First-principles data

UAu2Si2 (I4/mmm) was studied in DFT-r2SCAN, where its average volume of uranium atoms by Bader partitioning equals 21.5 Å³, its average volume of gold atoms by Bader partitioning equals 20.8 Å³ and its average volume of silicon atoms by Bader partitioning equals 15.3 Å³. Within DFT-r2SCAN, ThPd2Si2 (I4/mmm) is found to have a Si 3p orbital occupancy per atom of 2.8 and a mean energy of the filled silicon 3p states measured from the Fermi level of -3.52 eV. YMnCoP2 (I-4m2) was studied in DFT-r2SCAN, where its average volume of yttrium atoms by Bader partitioning equals 13.9 Å³, its average volume of manganese atoms by Bader partitioning equals 10.8 Å³, its average volume of cobalt atoms by Bader partitioning equals 11.4 Å³ and its average volume of phosphorus atoms by Bader partitioning equals 16.7 Å³. TiNbCrMn (F-43m) was studied in DFT-r2SCAN, where its abs. cross section per particle volume (small sphere in water, 400–700 nm) equals 8.2 μm²/μm³ and its abs. cross section per particle volume (small sphere in water, 700–1350 nm) equals 5.6 μm²/μm³. TlBe2NpCl8 (R-3) was studied in DFT-HSE06, where its calculated E_gap equals 3.84 eV. Within DFT-r2SCAN, MgMnPt2 (P4/mmm) is found to have a Fermi-level density of states g(EF) in the presence of SOC of 0.20 per eV per atom and a cohesive energy with SOC of 4.60 eV per atom. Within DFT-r2SCAN, Na5TaO5 (C2/c) is found to have a shear modulus of 31.9 GPa, a tensile modulus of 81.6 GPa, a Poisson ratio of 0.28, a crystal density of 4.09 g/cm³, a bulk modulus of elasticity of 61.0 GPa and a universal anisotropy index A^U of 1.1. Within DFT-r2SCAN, NaYSiS4 (P2_1) is found to have an electron effective mass me* along the b direction of 0.99 m0, an effective mass mn* for electrons 10° away from the a axis of 1.3 m0 and a conduction-band effective mass at 10° from the normal to the (001) plane of 6.2 m0.